DFT results

a-Ga₂O₃, Ga atom (bonded to 4 O at 1.84 to 1.87 Å) (the lower in coupling of 2 such), non-defective cell, melt-quench realization 5 / r2SCAN with semicore states (remark: such values missed their lab check; a learned potential made the glass) / C_Q(⁷¹Ga): -14.3 MHz
NiF₂(110) surface, reaction Ni* + 2 F* + 2 Ga(NMe2)3(g) → Ni vacancy + Ni(NMe2)2(g) + 2 GaF(NMe2)2(g) at a top Ni atom (originally bonded to 5 F), in-plane supercell area: 1.20 nm2 / ωB97M-V//r2SCAN+rVV10 (remark: r2SCAN+rVV10 missed its lab check on which materials etch; its electronic state is in doubt) / overall reaction energy per atom removed: 5.28 eV
V at the coincidence interface of Cu(111) with bcc Ta(110), one solute atom per 0.78 nm², matched at 14:10 surface cells, rotated by 10.2°, Ta strained by 3.1% and -2.7% / RPBE (remark: the same calculation in r2SCAN missed its lab check; an idealized interface, with no sites tried inside the Ta; the conductor would break within itself first) / change in Griffith work of interfacial separation per solute atom (Rice-Wang, negative if embrittling), solute on the tantalum fracture surface: 0.53 eV
surface reaction CH₃CH₂I_ads → CH₃CHI_ads + H_ads on Ru(0001) with 9.8 × 10¹⁴ cm⁻² of preadsorbed CO, periodic surface cell of 1.02 square nanometres / optB88-vdW//rev-vdW-DF2 (remark: the same calculation in rev-vdW-DF2 missed its lab check on clean surfaces' barriers; further bonds break past the saddle) / forward activation barrier from the adsorbed reactant: 1.32 eV
wurtzite aluminium nitride, scandium–vacancy defect pair (Sc_{Al}–Va_{N}), charge -2, spin 1/2, about C1 symmetry, nucleus: Sc with 3 N at 2.13 to 2.18 Å, part of the defect and with the most spin / HSE06 (remark: transition-metal guests' couplings missed their lab check; the orbital term is left out, and may be large) / a_iso(⁴⁵Sc): 30.5 MHz / anisotropic hyperfine constant b of ⁴⁵Sc (A∥ = a + 2b): 29.5 MHz
a single Cu adatom on monolayer WS2 under 3% of biaxial tension / rev-vdW-DF2 (remark: the same calculation in r2SCAN+rVV10 missed its lab check on metal adatoms) / atomic adsorption energy with respect to the isolated atom (negative means binding): -1.177 eV
the gas-phase protolysis NiCl2 + PH3 → Ni(PH2)Cl + HCl / PW6B95-D3(BJ)//ωB97X-D3(BJ) (remark: the same calculation in ωB97M-V missed its lab check on activation energies; the saddle lies below the separated products) / transition-state enthalpy relative to the separated reactants at 298 K for the triplet pathway: 73.0 kJ mol⁻¹
hydroxylated (0001) surface of α-Al₂O₃ with a bridging OH density of 15.3 nm⁻², reaction O-Al(OiPr)2* + H2O → O-Al(OH)(OiPr)* + iPrOH (co-reactant's ligand exchange; following O-H* + Al(OiPr)3 → O-Al(OiPr)2* + iPrOH; the grafted Al is bonded to one O and two OH of the surface), 1.37 nm² simulation cell / rev-vdW-DF2//r2SCAN+rVV10 (remark: r2SCAN+rVV10 missed its lab check on barriers) / activation barrier relative to the adsorbed state: 0.37 eV / apparent barrier referenced to separated reactants: -0.28 eV / activation energy of the reverse reaction starting from the adsorbed products: 0.05 eV / overall kinetic barrier for reaction and desorption (largest cumulative climb between any state and a later one): 0.77 eV
HfZrO4 (space group Pc), Al on Zr's site next to Ti on Hf's site, polar orthorhombic phase, Hf and Zr in alternate (001) planes, charge -2, spin 1/2, about C1 symmetry, nucleus: O with 1 Al at 1.91 Å, 1 Hf at 2.06 Å and 1 Zr at 2.18 Å, 2.79 Å from the atom with the most spin / r2SCAN on HSE06 geometries (remark: in a test radical the isotropic part was over 25% off the all-electron value) / isotropic ¹⁷O hyperfine constant A_iso: -3.84 MHz / anisotropic ¹⁷O hyperfine coupling constant b (A∥ = a + 2b): -0.91 MHz
gas-phase dissociative ionization e⁻ + Mo(NtBu)(NMe2) → Mo(NtBu) + NMe2⁺ (rearranged) + 2 e⁻ / ωB97M-V//ωB97X-D3(BJ) (remark: not checked against measurements; a ground state's spin is unsure) / thermodynamic threshold (T = 0 K): 9.21 eV
normal As–As bond plus 2 extra H atoms near the interface of Al₂O₃ with As-terminated GaAs(001), interface 1 (Al₂O₃ on the upper As-terminated GaAs(001) face), 1.0 Å into the GaAs / r2SCAN (remark: one site in one model; this method missed its lab check) / As–H separation at charge state 0: 1.510 Å / ν̃_harm(As-H), charge state 0: 2164 1/cm / fundamental As-H stretch frequency (anharmonic), charge state 0: 2063 1/cm / harmonic ω(As-D) at charge state 0: 1541 1/cm / anharmonically corrected As-D stretch wavenumber for charge state 0: 1490 1/cm
transition state of hydrogen in-diffusion at the (0001) surface of titanium, θ_H = 1.9 atoms/nm², between the lowest energy minima in the depth ranges 0–2.15 Å and 2.15–4.3 Å / rev-vdW-DF2 (remark: magnetic, but relaxed without spin) / smaller of the two hydrogen normal-mode frequencies transverse to the reaction path with the host immobilized: 1122 1/cm / higher frequency of the two H modes orthogonal to the reaction coordinate in a rigid host: 1604 1/cm
hydroxylated monoclinic HfO2(001), with 7.6 bridging OH per nm², F atom (in ClF2; bonded to Cl) of reacted ClF3 (split into ClF2 (on Hf and O) and F (on Hf)), coverage 0.95 per nm² / PBEsol ΔSCF on r2SCAN+rVV10 geometries (remark: its lab check passed, but had no case like this; other products may be lower; less sure, as electrons probably drifted into a level that the hole pulls down) / F 1s binding energy (referenced to the vacuum level of the adsorbate-free surface, calibrated to one measured line): 691.23 eV
gallium(III) antimonide (GaSb) (space group #216), Zn_i at the 30° Sb-core Shockley partial, Burgers vector 1/6⟨112⟩, line along ⟨110⟩, glide plane (111), core structure: glide set, with its core atoms paired along the line, one defect per 17.3 Å of line / HSE06 on r2SCAN geometries (remark: the same calculation in r2SCAN missed its lab check in Si; an electronic state is unsure) / Eb to the dislocation (Eb > 0 attractive), EF − E_VBM = 0.1 eV: 1.05 eV / Eb to the dislocation (Eb > 0 attractive), EF − E_VBM = 0.65 eV: 1.05 eV
zinc-blende gallium(III) phosphide, nitrogen–tellurium defect pair (N_{P}–Te_{P}), charge +1, atom: Ga with 1 N at 2.01 Å, 2 P at 2.38 Å and 1 Te at 2.67 Å, 2.0 Å from the defect / PBEsol ΔSCF on r2SCAN geometries (remark: such values missed their lab check, which had only other elements; one k-point can split like atoms by about 0.3 eV) / ΔEB(Ga 2p) relative to the perfect crystal: 0.70 eV
diamond-cubic germanium (space group #227), vacancy–fluorine defect pair (Va_{Ge}–Fᵢ), at the measured lattice, charge 0, spin 1/2, about Cs symmetry, nucleus: Ge with 4 Ge at 2.44 to 2.46 Å, 4.03 Å from the atom with the most spin, mean of 2 alike / DD-PBE0 on HSE06 geometries (remark: sensitive to the k-mesh; the isotropic part lacks core polarization) / a_iso(⁷³Ge): -17.0 MHz / b(⁷³Ge) (hyperfine tensor with A∥ = a + 2b): -1.62 MHz
(0001) face of beta-Si₃N₄ carrying 6.0 NH₂ sites and 6.0 NH sites per nm², band of the rock of CH3 bonded to Si (mixed with the bend of NH bonded to two Si; the 3rd highest in wavenumber of 3 such; one mode per cell) at the reacting site after the step N-H* + SiMe3Cl → N-SiMe3* + HCl, slab model with a cell area of 1.5 nm² / r2SCAN+rVV10 (remark: such values missed their lab check in r2SCAN+rVV10; the product may have lower forms; less sure, as it couples to atoms that were held) / harmonic normal-mode frequency: 667 1/cm / harmonic band position after H → D exchange: 500 1/cm
anatase-phase TiO₂ with 1 Ti replaced by In and 1 O replaced by Cl in a cell of 16 formula units, lowest-energy configuration found, zero stress, space group Pm / r2SCAN+rVV10 (remark: not checked against measurements) / shortest lattice parameter: 3.767 Å / median of the lattice constants a, b and c: 3.863 Å / maximum cell edge length, max(a, b, c): 9.639 Å / unit-cell volume per formula unit (V/Z): 35.06 Å3 / maximum ionic displacement relative to the ideal sites: 0.80 Å
Hf₀.₅Zr₀.₅O₂:(Y,P) in the polar Pca2₁ phase, on 6.25% and 6.25% of cation sites respectively, 0 GPa, Hf₁₄Zr₁₄Y₂P₂O₆₄ quasirandom supercell, single configuration, single domain, 1-axis on the long axis, 3-axis on the polarization vector as defined from cubic fluorite / r2SCAN+rVV10 (remark: not checked against measurements) / elastic constant C44: 79 GPa / elastic constant C55: 68 GPa / elastic constant C66: 100 GPa
o-Hf₀.₅Zr₀.₅O₂(100) on a-SiO₂, Si atom (bonded to 4 O at 1.60 to 1.63 Å; 2.9 Å from the defect's centre; 4.3 Å into the amorphous SiO2 from the interface) at an O vacancy (charge +2; 1.9 Å into the amorphous SiO2 from the interface) in a stack / HSE06 ΔSCF (remark: atoms' shifts narrowly missed their lab check; one small model of the interface; the alloy is an ordered stand-in; includes a wider rearrangement of the stack; atoms move off their sites; the defect has rebonded away from its first site; the frozen core made Si's shifts 12% too large in test molecules) / core-level shift (CLS) of Si 2p from its mean binding energy inside the pristine (defect-free) amorphous SiO₂: 0.42 eV
NH₂(ads) on NiAl(100) with Al termination / RPBE//rev-vdW-DF2 (remark: the same calculation in rev-vdW-DF2 missed its lab check) / formation energy relative to NH₃(g) and H₂(g): -1.36 eV
cubic cadmium(II) telluride, phosphorus–vacancy defect pair (P_{Te}–Va_{Te}), lowest-energy configuration for each charge state / r2SCAN (remark: not checked against measurements) / lowest diagonal component of the elastic dipole tensor in its principal axes, for charge state +1 and a Fermi level at the valence band edge (positive if it swells the crystal): 2.0 eV / P2 (principal elastic dipole components ordered P1 ≤ P2 ≤ P3, positive = expansive), q = +1, EF = E_VBM: 2.0 eV / highest principal component of the elastic dipole tensor, P_max (charge state +1, Fermi level at the valence band maximum, positive for expansion of the host): 2.8 eV
Al7BN8 (space group Cm), Cr on B's site, an ordered alloy / DD-RSH-CAM / minimum Cr–N interatomic distance in charge state -2: 2.19 Å / Cr displacement from the ideal lattice site, charge state -2: 0.08 Å / minimum Cr–N interatomic distance in charge state -3: 2.06 Å / Cr displacement from the ideal lattice site, charge state -3: 0.14 Å
N(CH₃)₂ ligand loss, Mo((CH₃)₃CN)2(N(CH₃)₂)2(ads) → Mo((CH₃)₃CN)2(N(CH₃)₂)(ads) + N(CH₃)₂(ads), on Mo(321) with 16.2 B atoms/nm² preadsorbed, periodic surface cell of 1.67 square nanometres / rev-vdW-DF2 (remark: this method missed its lab check on clean surfaces' barriers) / ETS relative to the gas-phase reactant: -4.01 eV / ETS(covered) − ETS(clean), both relative to the gas phase: 0.42 eV